Formula & Symmetry & Theory & Remark & Result \\
\hline
ordered Sn0.75Si0.25O2 & Immm, no. 71 & DFT (r2SCAN) & - & orientationally averaged effective hole mass (harmonic average) 1.414 m_e \\
Sr2CrO2Cl2 & I4/mmm & hybrid DFT (HSE06) & not the ground state & orientationally averaged effective hole mass (harmonic average) 1.754 m_e; largest on-site spin moment 3.220 μ_B \\
Y2BiSbTe6 & Pm & GLLB-SC & - & orientationally averaged effective hole mass (harmonic average) 0.451 m_e \\
Ag2LiSbS4 & I-4, no. 82 & SOGGA11 & doubtful & orientationally averaged effective hole mass (harmonic average) 1.595 m_e \\
SnSrK2S4 & I-42m, no. 121 & r2SCAN+D3(BJ) & - & orientationally averaged effective hole mass (harmonic average) 1.508 m_e \\
InAgRb2Br4 & P2/m, no. 10 & r2SCAN+rVV10+SOC & doubtful & orientationally averaged effective hole mass (harmonic average) 1.423 m_e \\
CdTlNaTe2 & C2/m, no. 12 & DFT-PBEsol & - & orientationally averaged effective hole mass (harmonic average) 0.644 m_e; G_VRH 9.90 GPa; Young's modulus (Voigt–Reuss–Hill average) 25.96 GPa; Poisson's ratio (Hill) 0.311; vL (polycrystal) 2.424 km/s \\
Zr3Ca4O10 & I4/mmm, no. 139 & r2SCAN+rVV10 & - & orientationally averaged effective hole mass (harmonic average) 1.407 m_e \\
ordered Cs0.2Na0.8Cl & Immm, no. 71 & DFT-PBEsol & doubtful & orientationally averaged effective hole mass (harmonic average) 0.985 m_e \\
GaB2AlN3As & Pm, no. 6 & SCAN & doubtful: the gap is so narrow that the bands may be inverted & orientationally averaged effective hole mass (harmonic average) 0.390 m_e \\
Ga3In2Sc2N7 & R3m, no. 160 & r2SCAN+D3(BJ)-ATM & - & orientationally averaged effective hole mass (harmonic average) 0.609 m_e \\
Al3P2As & Pmn21 & DFT (LDA) & - & orientationally averaged effective hole mass (harmonic average) 0.395 m_e; G_VRH 45.23 GPa; Young's modulus (Voigt–Reuss–Hill average) 115.3 GPa; Poisson's ratio (Hill) 0.275; estimated Vickers hardness (empirical correlation) 6.829 GPa \\